Computed values

* layered hexagonal phase of AlN containing calcium at 16.7% and zirconium at 16.7% of the cation sites, constrained to stay flat, wz (0001) in-plane lattice, ε_∥ = -2%, 1 SQS, Al32Ca8Zr8N48: DFT-PBEsol (remark: not checked against measurements) energy referenced to the wurtzite film 384.2 meV per formula unit
* layered hexagonal phase of GaN containing calcium at 16.7% and silicon at 16.7% of the cation sites, constrained to stay flat, wz (0001) in-plane lattice, ε_∥ = 0%, 1 SQS, Ga32Ca8Si8N48: r²SCAN+rVV10 (remark: not checked against measurements) energy referenced to the wurtzite film 502.4 meV per formula unit